DFT results

| compound | symmetry | method | remark | result |
|---|---|---|---|---|
| TaSeS2 | Pnma | DFT-r2SCAN | - | interband contribution to ε2 at 0.5 eV 13; interband contribution to ε2 at 0.75 eV 7.4; interband contribution to ε2 at 1 eV 9.0; interband contribution to ε2 at 1.25 eV 9.3; interband contribution to ε2 at 1.5 eV 5.3; interband contribution to ε2 at 2 eV 4.6 |
| Y2PdZn | P4/mmm | DFT-r2SCAN | metallic, and in good metals electrons carry most of the heat | bulk-to-shear modulus ratio 2.27; longitudinal acoustic velocity 4.35 km/s; S-wave velocity VS 2.29 km/s; mean sound speed 2.56 km/s; T_Debye 273 K; minimal lattice thermal conductivity (k_min) 0.63 W m-1 K-1 |